Calculated properties

| crystal | space group | system | experiment | method | remark | result |
|---|---|---|---|---|---|---|
| Zn2SeS | P-4m2 | Ce on Zn's site | - | r2SCAN with HSE06 band edges | - | unpaired electrons (charge +2) 0.00; unpaired electrons (charge +1) 1; unpaired electrons (charge 0) 2 |
| monoclinic Ga₂O₃ | - | (C_O + In_Ga) complex | - | HSE06 | the host may rearrange around C_O–In_Ga(+2) | net spin moment (charge +2) 0 μB |
| (313̄)-oriented ordered Cd₀.₅Zn₀.₅Te surface | No. 8 | CdZnTe₂-terminated, with CdZnTe₂ beneath, from the bulk band edges | - | r2SCAN+rVV10 | - | electron affinity 4.0 eV |
| ordered Mg₀.₅Hg₀.₅SiP₂ | No. 82 | Vac_Si defect, 2d site at (0, 0.5, 0.75) | - | HSE06 | further charges may be stable | transition level above valence band (+2/0) 0.89 eV; transition level below conduction band (+2/0) 1.31 eV; transition level above valence band (0/-1) 1.71 eV; transition level below conduction band (0/-1) 0.49 eV; transition level above valence band (-1/-2) 1.94 eV; transition level below conduction band (-1/-2) 0.25 eV |
| CsAsSe2 | Pbca | Sn on As's site | - | r2SCAN+rVV10 with HSE06 band edges | further charges may be stable | transition level above valence band (0/-1) 0.85 eV; transition level below conduction band (0/-1) 1.15 eV |
| (100)-oriented Ba₂Si₅N₈ surface | No. 31 | terminated by a half-occupied layer of Si₂N₄, with Ba₂Si₃N₄ beneath, from the bulk band edges | - | r2SCAN | - | electron affinity 1.9 eV |
| YBCO (Ba2YCu3O7) | - | (100) surface, ending in Ba2YO2 over Cu3O5 | Ba2YCu3O7 (Pmmm): work function = 6.1 eV (approximate) | r2SCAN | - | work function 1.4 eV |
| β-PtO2 | Pnnm | (010) surface, ending in O over Pt, from the bulk band edges | - | HSE06 | - | electron affinity 6.2 eV |
| ordered Mg₀.₂Zn₀.₈S | No. 156 | Vac_Mg defect, Wyck. 1a, frac. coords. 0 0 0, most defect-favoring growth limit | - | r2SCAN with HSE06 band edges | - | formation energy with Fermi level at valence band top (charge +2) 1.61 eV; formation energy with Fermi level at valence band top (charge +1) 2.16 eV; formation energy with Fermi level at valence band top (charge 0) 2.71 eV; formation energy with Fermi level at valence band top (charge -1) 3.36 eV; formation energy with Fermi level at valence band top (charge -2) 4.64 eV |
| (112)-oriented Zr₆ON₂ surface | No. 58 | Zr-terminated, with Zr and N beneath | - | r2SCAN | - | surface energy 1.9 J/m² |
| Ba6Bi3O2 | I4/mmm | - | - | r2SCAN+rVV10 | - | volume 36 Å³ per atom |
| Cu₃Ga₃SiSe₈ | No. 81 | Cr_Cu defect, Wyckoff position 1a (0, 0, 0) | - | r2SCAN with HSE06 band edges | - | transition level above valence band (+1/0) 0.93 eV; transition level below conduction band (+1/0) 1.05 eV |
| Rb₂Se₂ | No. 189 | Cl_Se defect, 4h (1/3, 2/3, z) site with z = 0.2 | - | r2SCAN+rVV10 with HSE06 band edges | - | zero phonon line (electron capture at charge 0) 0.83 eV; relaxation energy (electron capture at charge 0) 0.56 eV; mean phonon energy (electron capture at charge 0) 17 meV; lower bound on the Huang Rhys factor (electron capture at charge 0) 33.9; classical barrier to nonradiative capture (electron capture at charge 0) 0.03 eV |
| Si₂ON₂ | No. 36 | Mo_Si defect | - | DD-RSH-CAM | - | emission width at 300 K (electron capture at charge +1) 0.81 eV |
| Rb₂TbScTe₄ | No. 10 | Zr_Tb defect, defect formation energy minimized over growth conditions | - | r2SCAN+rVV10 with HSE06 band edges | - | formation energy with Fermi level in mid gap -0.09 eV |
| wadeite (K₂ZrSi₃O₉) | - | Si_Zr defect, defect formation energy minimized over growth conditions | - | r2SCAN with HSE06 band edges | - | formation energy with Fermi level at valence band top (charge +1) -0.63 eV; formation energy with Fermi level at valence band top (charge 0) 0.78 eV; formation energy with Fermi level at valence band top (charge -2) 14.60 eV |
| (100)-oriented KC₆HO₄Cl₂·2H₂O surface | No. 14 | terminated by a half-occupied layer of H, with O beneath | - | r2SCAN+rVV10 | - | cleavage energy 26.6 meV/Å²; tensile surface stress averaged over directions 0.2 N/m |
| (111)-oriented CsCl-type TiCo surface | - | terminated by a half-occupied layer of Ti, with Co beneath | - | r2SCAN | - | surface energy 2.8 J/m² |
| La2Mo3O12 | P-421m | (001) surface, ending in O over Mo, from the bulk band edges | - | r2SCAN | - | electron affinity 4.8 eV |
| (0001)-oriented BaAg₂S₂ surface | No. 164 | Ag-terminated, with S beneath, from the bulk band edges | - | r2SCAN | - | electron affinity 3.8 eV |
| (010)-oriented Ba₃Si₂B₆O₁₆ surface | No. 2 | Ba-terminated, with O beneath, from the bulk band edges | - | r2SCAN | - | electron affinity -1.1 eV |
| (100)-oriented Heusler Ni₂MnSn surface | - | terminated by a half-occupied layer of Ni, with MnSn beneath | - | r2SCAN | - | surface energy 1.8 J/m² |
| TiRu₇O₁₆ | No. 71 | Vac_Ru⁰ defect, Ru-rich chemical potentials, position 4j, (x, y, z) = (0.5, 0, 0.37) | - | r2SCAN | - | unrelaxed formation energy 5.90 eV; change of net moment -1.4 μB |
| (101)-oriented chalcopyrite CuAlS₂ surface | No. 122 | Cu-terminated, with S and Cu beneath and, on the other side, S-terminated, with Al, S and Al beneath | - | r2SCAN | - | mean surface energy 0.63 J/m²; empty surface states below conduction bottom 0.14 eV; mean tensile surface stress averaged over directions -0.2 N/m |
| SrO₂ | No. 62 | Vac_O⁰ defect, 4c position, (x, y, z) = (0.38, 0.25, 0.91), oxygen-rich environment | - | r2SCAN | - | defect formation energy 0.8 eV |
| Ga₀.₇₅Mo₀.₂₅N | No. 186 | random solid solution | - | HSE06 | - | calculated band gap 1.0 eV |
| (010)-oriented SrCaZnAs₂ surface | No. 36 | Sr-terminated, with As beneath, from the bulk band edges | - | HSE06 | - | ionization potential 2.9 eV |
| FeAl3Si2 | Pbcn | dilute P solute | - | r2SCAN | it replaces Si; with a chemical potential of 0.0 eV for the replaced atom | heat of solution from its element -0.30 eV |
| (121)-oriented Ti₄CN₃ surface | No. 13 | Ti₄CN₃-terminated, with Ti₄CN₃ beneath | - | r2SCAN | - | tensile surface stress averaged over directions 4.1 N/m |
| (101̄4)-oriented AlTiV₂O₆ surface | No. 146 | O-terminated, with 2 O beneath | - | r2SCAN+U | - | mean surface energy 1.61 J/m²; filled surface states above valence top 0.26 eV; mean tensile surface stress averaged over directions 1.9 N/m |
| Cu₂BeSnSe₄ | No. 82 | Be_Cu defect, direct coordinates 0 0.5 0.25, Wyckoff symbol 2c | - | r2SCAN with HSE06 band edges | - | transition level above valence band (+1/0) 1.19 eV; transition level below conduction band (+1/0) 0.01 eV |
| NiPd₂Pt₂ | No. 139 | Vac_Ni⁰ defect, Ni-rich limit | - | r2SCAN | - | defect formation energy 1.4 eV |